{"formula": "orthorhombic Pca2_1 ZrO2:Ge with Ge on 6.25% of cation sites and the dopants put into adjacent cation planes in turn, the planes normal to the polar phase's c axis", "case": "Zr30Ge2O64 periodic cell, no epitaxial constraint, relaxed lattice", "xc": "HSE", "remark": "not checked against measurements; uncertain, as one strain is very soft", "Hill bulk modulus, B_H [GPa]": 187, "G_H [GPa]": 78}